| Formula | Case | Method | Remark | Result |
|---|---|---|---|---|
| SiH3N(CH3)2* on Si-terminated C54-TiSi2(111) with 1.7 preadsorbed C6H6* per nm² | supercell area of 1.82 nm² | rev-vdW-DF2 | - | net QTAIM charge on the adsorbate -0.64 e; work-function difference between the surface with and without the adsorbate -0.26 eV; top harmonic vibrational frequency of the adsorbed species 3016 1/cm |
| adsorbed NH2 on Si-terminated Mo5Si3(110) | - | rev-vdW-DF2 | - | net QTAIM charge on the adsorbate -0.44 e; ΔΦ_ads at an area of 1.01 nm² per adsorbate -0.39 eV; top harmonic vibrational frequency of the adsorbed species 3435 1/cm |
| Ir(C2H4)2(acac) adsorbate on Ir(111) in the presence of 7.4 pre-adsorbed Si atoms per nm² | 1.61 nm² cell, acac: acetylacetonate | rev-vdW-DF2 | - | net QTAIM charge on the adsorbate -2.03 e; work-function difference between the surface with and without the adsorbate -0.83 eV; top harmonic vibrational frequency of the adsorbed species 3128 1/cm |
| Hf(CH3OH)(MeCp)2(NH) adsorbed on Hf/N-terminated HfN(100) | - | rev-vdW-DF2 | a pose with a barely broken bond is lower; some starts fell apart, so it may be short-lived | net QTAIM charge on the adsorbate -1.39 e; ΔΦ_ads at an area of 1.54 nm² per adsorbate -0.14 eV; top harmonic vibrational frequency of the adsorbed species 3418 1/cm |
| CoH on the Co/Si-terminated (110) surface of CoSi2 | - | rev-vdW-DF2 | - | net QTAIM charge on the adsorbate -0.31 e; ΔΦ_ads at an area of 1.21 nm² per adsorbate 0.00 eV; top harmonic vibrational frequency of the adsorbed species 1915 1/cm |
| EtOH adsorbed on fluorinated rutile GeO2(110), with 5.6 terminal F and 5.6 bridging F per nm² | associative (non-dissociative) adsorption at 0.93 nm⁻² | r2SCAN+rVV10 | the gap nearly closes, so it's sensitive to the cell and method | net atoms-in-molecules (Bader) charge on the adsorbate 0.07 e; vacuum level shift upon adsorption -0.37 eV |
| HI adsorbed on Rh(111) precovered with 6.0 Cl per nm² | 1.01 nm² cell | rev-vdW-DF2 | - | net QTAIM charge on the adsorbate 0.24 e; work-function difference between the surface with and without the adsorbate -0.32 eV; top harmonic vibrational frequency of the adsorbed species 1751 1/cm |
| HfCp(NMe2)3 adsorbed on bare wurtzite ZnO(10-10) | associative (non-dissociative) adsorption at 0.54 nm⁻² | r2SCAN+rVV10 | partly dissociated, with a bond stretched by over 18% | net atoms-in-molecules (Bader) charge on the adsorbate 0.23 e; vacuum level shift upon adsorption -0.73 eV |
| N adatom on clean IrO2(110) | 0.83/nm² coverage | r2SCAN+rVV10 | the thin slab distorts; at best metastable, as a reacted form is lower in r2SCAN+rVV10; a bond of the surface opens | net atoms-in-molecules (Bader) charge on the adsorbate 0.03 e; ΔΦ_ads -0.09 eV; absolute Hirshfeld spin moment of the adsorbate 0.00 μ_B |
| WF6 on GaAs(100) (2×2) with As dimers each bearing a single H | associative (non-dissociative) adsorption at 0.78 nm⁻² | r2SCAN+rVV10 | - | net atoms-in-molecules (Bader) charge on the adsorbate -0.48 e; vacuum level shift upon adsorption 0.79 eV |
| Ru(acac)3 adsorbed on Si0.5Ge0.5(100)-(2×1), with one H on each dimer atom | associative (non-dissociative) adsorption at 0.41 nm⁻² | r2SCAN+rVV10 | one random arrangement of the alloy | net atoms-in-molecules (Bader) charge on the adsorbate -0.04 e; vacuum level shift upon adsorption -0.21 eV; absolute Hirshfeld spin moment of the adsorbate 1.00 μ_B |
| CH3CH2OH on Mo(110) with 3.6 preadsorbed PF3 per nm² | supercell area of 1.12 nm² | rev-vdW-DF2 | - | net QTAIM charge on the adsorbate 0.07 e; work-function difference between the surface with and without the adsorbate -0.45 eV; top harmonic vibrational frequency of the adsorbed species 3410 1/cm |
| octafluorocyclobutane adsorbed on chlorinated rutile TiO2(110), with 2.6 terminal Cl and 2.6 bridging Cl per nm² | associative (non-dissociative) adsorption at 0.87 nm⁻² | r2SCAN+rVV10 | - | net atoms-in-molecules (Bader) charge on the adsorbate -0.04 e; vacuum level shift upon adsorption -0.31 eV |
| MoO2Cl2/AlN(10-10)-(NH2,H) with one NH2 on every top Al and one H on every top N | associative (non-dissociative) adsorption at 1.08 nm⁻² | r2SCAN+rVV10 | - | net atoms-in-molecules (Bader) charge on the adsorbate -0.30 e; vacuum level shift upon adsorption 1.97 eV |
| CO adsorbed on Si-terminated NiSi2(111) precovered with 15.6 Si per nm² | 1.15 nm² cell | rev-vdW-DF2 | - | net QTAIM charge on the adsorbate -0.05 e; work-function difference between the surface with and without the adsorbate -0.03 eV; top harmonic vibrational frequency of the adsorbed species 2100 1/cm |
| AlH(CH3)2/NiAl(110) (Al/Ni termination, acac precoverage 2.4 × 10¹⁴ cm⁻²) | 1.64 nm² cell, acac: acetylacetonate | rev-vdW-DF2 | an adsorbed state may be short-lived | net QTAIM charge on the adsorbate 0.12 e; work-function difference between the surface with and without the adsorbate 0.07 eV; top harmonic vibrational frequency of the adsorbed species 3000 1/cm |
| Al(N(CH3)2)3 adsorbed on Al-terminated RuAl(100) precovered with 3.1 N(CH3)2 per nm² | supercell area of 1.61 nm² | rev-vdW-DF2 | the layer rearranges into a higher form than its reference, and a lower one may exist; the search may have missed a lower arrangement of the layer | net QTAIM charge on the adsorbate -0.51 e; work-function difference between the surface with and without the adsorbate -0.07 eV; top harmonic vibrational frequency of the adsorbed species 3035 1/cm |
| AlH(CH3) adsorbed on Al-terminated Al3Ta(110) precovered with 3.6 N(CH3)2 per nm² | 1.4 nm² cell | rev-vdW-DF2 | an adsorbed state may be short-lived | net QTAIM charge on the adsorbate 0.02 e; work-function difference between the surface with and without the adsorbate 0.09 eV; top harmonic vibrational frequency of the adsorbed species 2987 1/cm |
| H atom adsorbed on Ru(10-15) at a Si precoverage of 17.7 nm⁻² | supercell area of 1.35 nm² | rev-vdW-DF2 | the surface itself rearranges; the layer rearranges into a lower form than its reference; the layer is metastable | net QTAIM charge on the adsorbate -0.62 e; work-function difference between the surface with and without the adsorbate -0.02 eV; top harmonic vibrational frequency of the adsorbed species 2056 1/cm |
| Zr(MeCp)(CH3) adsorbed on Si-terminated ZrSi2(021) (axes c < a < b) | - | rev-vdW-DF2 | - | net QTAIM charge on the adsorbate 0.52 e; ΔΦ_ads at an area of 0.92 nm² per adsorbate -0.90 eV; top harmonic vibrational frequency of the adsorbed species 3143 1/cm |
| Al(iPr-amd)I adsorbed on Al/Cu-terminated θ-CuAl2(101) | iPr-amd: N,N'-diisopropylacetamidinate | rev-vdW-DF2 | - | net QTAIM charge on the adsorbate 0.27 e; ΔΦ_ads at an area of 1.88 nm² per adsorbate -0.72 eV; top harmonic vibrational frequency of the adsorbed species 3060 1/cm |
| CoCp2 adsorbed on bare monoclinic HfO2(001) | coverage 0.95 per nm², intact | r2SCAN+rVV10 | partly dissociated, with a bond stretched by over 18%; the surface is metastable, as it has a lower form; a bond of the surface opens | net atoms-in-molecules (Bader) charge on the adsorbate 0.07 e; vacuum level shift upon adsorption -1.09 eV; absolute Hirshfeld spin moment of the adsorbate 1.00 μ_B |
| BCl3 on a clean Si(111) slab with a (2×2) adatom–rest-atom structure | associative (non-dissociative) adsorption at 0.65 nm⁻² | r2SCAN+rVV10 | at best metastable, as a reacted form is lower in r2SCAN+rVV10 | net atoms-in-molecules (Bader) charge on the adsorbate -1.02 e; vacuum level shift upon adsorption 0.76 eV |
| SiH2I2 adsorbate on the Si termination of TaSi2(10-12) with an existing N(CH3)2 adlayer (3.9 N(CH3)2 nm⁻²) | supercell area of 1.53 nm² | rev-vdW-DF2 | an adsorbed state may be short-lived; it may split as it lands | net QTAIM charge on the adsorbate 0.03 e; work-function difference between the surface with and without the adsorbate 0.01 eV; top harmonic vibrational frequency of the adsorbed species 2197 1/cm |